When monoclinic Rb1 Te6 Tl3 U2 (C2/m) is calculated with r2SCAN+rVV10, the U-projected spin moment magnitude from a calculation with spin-orbit coupling is 2.04 μ_B. We ran r2SCAN+U on rhombohedral Br6 K2 Rb1 U1 (R3) and found that its U-projected spin moment magnitude from a calculation with spin-orbit coupling is 2.69 μ_B and its total spin magnetic moment with spin-orbit coupling is 2.90 μB per formula unit. When rhombohedral Bi1 Cr1 In2 O6 (R3) is calculated with r2SCAN+U, the Cr-projected spin moment magnitude from a calculation with spin-orbit coupling is 2.47 μ_B. We ran r2SCAN+rVV10 on monoclinic K3 Pa1 Sc2 Te6 (C2/m) and found that its Sc-projected spin moment magnitude from a calculation with spin-orbit coupling is 0.17 μ_B, its Pa-projected spin moment magnitude from a calculation with spin-orbit coupling is 1.14 μ_B and its total spin magnetic moment with spin-orbit coupling is 1.79 μB per formula unit. When TlVCl4 (I41/amd) is calculated with r2SCAN+U+rVV10, the V-projected spin moment magnitude from a calculation with spin-orbit coupling is 1.66 μ_B. When triclinic Cu1 Np1 O8 Te2 (P-1) is calculated with r2SCAN+U+rVV10, the Cu-projected spin moment magnitude from a calculation with spin-orbit coupling is 0.69 μ_B and the Np-projected spin moment magnitude from a calculation with spin-orbit coupling is 0.90 μ_B. When monoclinic Mn1 O6 Pu1 Zn2 (C2/c) is calculated with r2SCAN+U, the Mn-projected spin moment magnitude from a calculation with spin-orbit coupling is 3.34 μ_B and the Pu-projected spin moment magnitude from a calculation with spin-orbit coupling is 2.67 μ_B. When rhombohedral Au1 Ca2 Rh3 (R-3m) is calculated with DFT (r2SCAN), the Rh-projected spin moment magnitude from a calculation with spin-orbit coupling is 0.28 μ_B. When Ba4FePu3O12 (P-1) is calculated with r2SCAN+U, the Fe-projected spin moment magnitude from a calculation with spin-orbit coupling is 3.39 μ_B and the total spin magnetic moment with spin-orbit coupling is 13.51 μB per formula unit. When tetragonal Au2 V1 Zr5 (P-4m2) is calculated with DFT (r2SCAN), the V-projected spin moment magnitude from a calculation with spin-orbit coupling is 2.12 μ_B. We ran r2SCAN+U on hexagonal Co3 O8 Te1 (P63mc) and found that its Co-projected spin moment magnitude from a calculation with spin-orbit coupling is 0.16 μ_B and its total spin magnetic moment with spin-orbit coupling is 1.00 μB per formula unit. When orthorhombic Co1 Ir1 Mo2 (Pmm2) is calculated with DFT (r2SCAN), the Co-projected spin moment magnitude from a calculation with spin-orbit coupling is 1.47 μ_B. We ran r2SCAN+U on Cs2RbUCl6 (Pmmn) and found that its U-projected spin moment magnitude from a calculation with spin-orbit coupling is 2.60 μ_B and its total spin magnetic moment with spin-orbit coupling is 2.90 μB per formula unit. We ran DFT (r2SCAN) on hexagonal Al1 Fe3 Ta2 (P63/mmc) and found that its Ta-projected spin moment magnitude from a calculation with spin-orbit coupling is 0.21 μ_B and its Fe-projected spin moment magnitude from a calculation with spin-orbit coupling is 2.17 μ_B. We ran r2SCAN+rVV10 on monoclinic Ag1 Bi1 Cl6 K1 (C2) and found that its Ag-projected spin moment magnitude from a calculation with spin-orbit coupling is 0.40 μ_B. When NaAg2PuCl6 (R-3) is calculated with r2SCAN+U, the Pu-projected spin moment magnitude from a calculation with spin-orbit coupling is 4.56 μ_B and the total spin magnetic moment with spin-orbit coupling is 4.86 μB per formula unit. When monoclinic Br5 Np1 Tl1 (C2/c) is calculated with r2SCAN+rVV10, the Np-projected spin moment magnitude from a calculation with spin-orbit coupling is 2.80 μ_B. We ran r2SCAN+rVV10 on rhombohedral Cl6 In1 Na2 Np1 (R3) and found that its Np-projected spin moment magnitude from a calculation with spin-orbit coupling is 3.56 μ_B and its total spin magnetic moment with spin-orbit coupling is 3.88 μB per formula unit. We ran DFT (r2SCAN) on tetragonal As4 Ca2 Ir1 Ni3 (P-4m2) and found that its Ir-projected spin moment magnitude from a calculation with spin-orbit coupling is 0.18 μ_B and its total spin magnetic moment with spin-orbit coupling is 0.66 μB per formula unit. When rhombohedral Pa1 Rb3 Sb3 Se8 (R-3m) is calculated with r2SCAN+rVV10, the Pa-projected spin moment magnitude from a calculation with spin-orbit coupling is 0.87 μ_B and the total spin magnetic moment with spin-orbit coupling is 0.92 μB per formula unit. We ran DFT (r2SCAN) on monoclinic Cu2 Pt5 Rh2 (C2/m) and found that its Rh-projected spin moment magnitude from a calculation with spin-orbit coupling is 0.40 μ_B. When monoclinic Pu1 Se3 Tl2 (C2/m) is calculated with r2SCAN+rVV10, the Pu-projected spin moment magnitude from a calculation with spin-orbit coupling is 4.06 μ_B. We ran DFT (r2SCAN) on CuCmOTe (P4/nmm) and found that its abs(ms) on Cm (SOC) is 6.18 μ_B. When trigonal Cl6 Mg1 Pu1 Tl1 (P-31c) is calculated with r2SCAN+U, the Pu-projected spin moment magnitude from a calculation with spin-orbit coupling is 4.56 μ_B and the total spin magnetic moment with spin-orbit coupling is 4.86 μB per formula unit. When trigonal Mg1 Mn1 O6 Sb1 (P-31c) is calculated with r2SCAN+U, the Mn-projected spin moment magnitude from a calculation with spin-orbit coupling is 2.58 μ_B, the O-projected spin moment magnitude from a calculation with spin-orbit coupling is 0.15 μ_B and the total spin magnetic moment with spin-orbit coupling is 2.00 μB per formula unit. We ran r2SCAN+rVV10 on TlUSeS2 (Pmmn) and found that its U-projected spin moment magnitude from a calculation with spin-orbit coupling is 1.13 μ_B and its total spin magnetic moment with spin-orbit coupling is 0.92 μB per formula unit. We ran DFT (r2SCAN) on orthorhombic F11 Pt2 Rb1 (Ibam) and found that its Pt-projected spin moment magnitude from a calculation with spin-orbit coupling is 0.29 μ_B. When monoclinic Br6 In1 K2 Np1 (P21/c) is calculated with r2SCAN+U, the Np-projected spin moment magnitude from a calculation with spin-orbit coupling is 3.65 μ_B and the total spin magnetic moment with spin-orbit coupling is 3.88 μB per formula unit. We ran r2SCAN+rVV10 on triclinic C24H24O18Yb2 (P-1) and found that its Yb-projected spin moment magnitude from a calculation with spin-orbit coupling is 0.87 μ_B and its total spin magnetic moment with spin-orbit coupling is 0.91 μB per formula unit. We ran DFT (r2SCAN) on Tl2Cu2PuS4 (C2/m) and found that its Pu-projected spin moment magnitude from a calculation with spin-orbit coupling is 3.90 μ_B. We ran r2SCAN+U on monoclinic Bi1 Li3 Mn1 O6 (C2) and found that its Mn-projected spin moment magnitude from a calculation with spin-orbit coupling is 2.62 μ_B. When tetragonal Fe1 Mn1 Sn4 (I422) is calculated with DFT (r2SCAN), the Mn-projected spin moment magnitude from a calculation with spin-orbit coupling is 3.42 μ_B and the Fe-projected spin moment magnitude from a calculation with spin-orbit coupling is 2.64 μ_B.